[r2SCAN+rVV10] ZrS2/WSe2 bilayer: binding energy between the layers = 15.66 meV/Å², van der Waals gap = 3.374 Å, interface dipole (ID) = 0.125 eV
[r2SCAN+rVV10] MoSTe/MoSeS bilayer: binding energy between the layers = 18.11 meV/Å², van der Waals gap = 3.627 Å, interface dipole (ID) = -0.179 eV